Simulation summary

Crystal; Symmetry; Case; Method; Remark; Result
clean GaN(101̄0) surface; -; "surface N atom (bonded to 3 Ga, and to C of the adsorbate; 0.1 Å below the adsorbate-free surface's top heavy atom) beside intact adsorbed Mo(CO)6, coverage 1.01 per nm²"; r2SCAN ΔSCF on r2SCAN+rVV10 geometries; its lab check passed, but had no case like this; "EB(N 1s) (adsorbate-free surface E_vac = 0, calibrated to one experimental line) 402.89 eV; N 1s CLS relative to the substrate component 1.10 eV; ΔBE_initial(N 1s) vs. substrate peak 0.81 eV; relaxation contribution to the N 1s chemical shift with respect to the substrate peak 0.29 eV"
amorphous Ga-Zn oxide (Ga:Zn = 1:2); -; "H atom (neighbours Ga at 1.62 Å (which has 3 O), Zn at 1.94 Å (3 O); nearest O at 2.70 and 2.74 Å) at an O vacancy holding one H (charge -1; as H on metal; the missing O was bonded to 1 Ga and 3 Zn; nearest metals Ga at 1.8 Å, Zn at 2.1 Å, Zn at 2.2 Å, Zn at 2.8 Å and Zn at 3.2 Å)"; LAK on r2SCAN geometries; "such values missed their lab check, which had only other elements; a learned potential made the glass; metals trap two of the electrons, and in HSE06 such forms are almost never as stable as charge +1"; "C_Q (e²qQ/h) of ²H 0.073 MHz; EFG asymmetry parameter η 0.18"
HfF₄ surface with (1̄11) orientation; -; reaction Hf(OCH3)* + F* + CH3OH(g) → Hf(OCH3)2* + HF(g) at a top Hf atom (originally bonded to 6 F), 1.78 nm² cell; HSE06-D3(BJ)//r2SCAN+rVV10; "not checked against measurements; a state may be metastable"; energy of reaction for ligand uptake 0.24 eV
4H-CSi; P6₃mc; complex of a Ge substitutional on Si and a vacancy on the C sublattice, on the hexagonal site of Si and the quasi-cubic site of C, net spin 1 μB at charge -1 and 0 μB at charge -2; DD-r2SCAN + one-dimensional multiphonon theory with HSE06 coupling; "depends on where the coupling is taken; such values missed their lab check badly, and real capture can be far faster"; electron capture cross-section σn at room temperature via direct multiphonon emission, defect charge q = -1 before capture 1e-18 cm²